Ag₄Sr₃Sb₄ (space group #71) | r2SCAN | formation energy -0.7 eV/atom
orthorhombic MnCu₂GeS₄ | r2SCAN | density 4.18 g/cm³ | energy above competing phases 0 meV/atom | cohesive energy 3.93 eV/atom; vs expt.: density = 4.0999 g/cm³ (orthorhombic, X-ray density)
Ge₄TeSe₃ (space group #160) | HSE06 | computed band gap 0.4 eV
Hg₂Ge₂AsP₃ (space group #5), (401̄)-oriented surface | r2SCAN | surface energy 0.6 J/m2
hexagonal InYO₃ (space group #185) | r2SCAN | density 5.97 g/cm³ | energy above competing phases 4 meV/atom | cohesive energy 5.87 eV/atom
Ir5Pt4 (space group I4/mmm), (110) surface | r2SCAN | work function 5.7 eV
Cd3BeS4 (space group I-42m) | QSGW with the vertex | band gap by QSGW with the vertex 3.28 eV | least direct gap by QSGW with the vertex 3.28 eV
MgCu2-type Al₂Gd | r2SCAN | largest atomic moment 7.34 μB | magnetisation 1.44 T | size of the spin polarisation at Fermi level 9 % | lead of parallel spins over the best other order 21 meV per magnetic atom; vs expt.: saturation moment per atom = 2.37 μB (printed per Gd atom)
Co₂FeMn (space group #225), (110)-oriented surface | r2SCAN | surface energy 2.6 J/m2
Ga₂La₄O₉ (space group #14) | r²SCANh, of the electrons alone, at long wavelengths | birefringence 0.019 | refractive index 1.886
ZnSr₂S₃ (space group #62) | r²SCAN+rVV10 | shear modulus 33 GPa | Young's modulus 83 GPa
CuVO3 (space group C2/c) | r²SCAN+U | volume 12 Å³/atom
CdPtSr (space group #62), (100)-oriented surface | r2SCAN | surface energy 0.8 J/m2
La₆Ge₃N₂ (space group #139) | HSE06 | formation energy -1.1 eV/atom
Zn₂GeSe₄ (space group #121) | DD-r²SCANH with spin-orbit coupling | computed band gap 2.7 eV
AgYBaTe₃ (space group #63) | an optimally tuned hybrid with spin-orbit coupling | computed band gap 1.4 eV
Pd4Cu5Al (space group P-1) | r²SCAN, from the Fermi surface | mean plasma frequency 5.92 eV
Sc₂CaO₄ (space group #64) | HSE06 with spin-orbit coupling where it matters, at 300 K | density-of-states mass of the holes in HSE06 5.51 mₑ
Cr₂TlTe₄ (space group #12) | r²SCAN+rVV10 | formation energy -0.4 eV/atom
AlCuTeSe (space group #9) | Boltzmann equation in r²SCAN | share of the lattice thermal conductivity that is tunnelling between modes at 300 K by the Boltzmann equation in r2SCAN 1.26 % | ratio of the best direction's lattice thermal conductivity to the worst's at 300 K by the Boltzmann equation in r2SCAN 1.17 | lattice thermal conductivity in its worst direction at 300 K by the Boltzmann equation in r2SCAN 6.19 W/(m K) | mean width of the phonons, as a share of their frequency, at 300 K by the Boltzmann equation in r2SCAN 1.55 % | mean lattice thermal conductivity in r2SCAN at 300 K 6.66 W/(m K)
BaGe₂P₂ (space group #105) | HSE06, with r²SCAN's spin-orbit correction | computed band gap in the photodiode 1.24 eV
ZnNd₂BaO₅ (space group #140) | HSE06, on the structure from r²SCAN | electronic permittivity in HSE06 4.16
ZnLuKTe₃ (space group #63) | strained cells' levels (r²SCAN, without spin-orbit coupling) | holes' deformation potential 2.2 eV
Sn₂Ba₃P₄ (space group #14) | HSE06 | computed least direct gap 1.43 eV
Zr₃SiO₈ (space group #121) | PBE0 | static dielectric constant 21
In₂Rh₂Th (space group #36) | r2SCAN | formation energy -0.7 eV/atom
Ga₂Ni₂Si (space group #164) | r²SCAN, with independent particles | film's extinction coefficient k at 193 nm 2.44 | film's refractive index n at 193 nm 1.64 | thickness for an optical density of 3 at 193 nm 44 nm
Li3YBi2 (space group P-3m1) | r²SCAN+rVV10, Reuss's bound at 300 K | Reuss bulk modulus at 300 K by r2SCAN with dispersion forces 39.7 GPa
inverse spinel Fe₂NiO₄ (space group #74) | r²SCAN+U | volume 10 Å³/atom
Al₂Ga₄O₉ (space group #12) | r2SCAN | density 5.25 g/cm³ | energy above competing phases 3 meV/atom | cohesive energy 5.43 eV/atom
Fe₉LaSi₄ (space group #140) | r2SCAN | shear modulus 64 GPa | Young's modulus 162 GPa
Cu₂LiGe (space group #225) | PBEsol | formation energy -0.2 eV/atom